DFT results

1. B1 LaBi: r2SCAN zinc-blende relative energy ΔEZB 555 meV per atom
2. rock-salt NaF: r2SCAN zinc-blende relative energy ΔEZB 138 meV per atom
3. rock-salt LiI: r2SCAN zinc-blende relative energy ΔEZB -22 meV per atom
4. rock-salt SrS in Fm3̄m, cubic: r2SCAN+rVV10 zinc-blende relative energy ΔEZB 375 meV per atom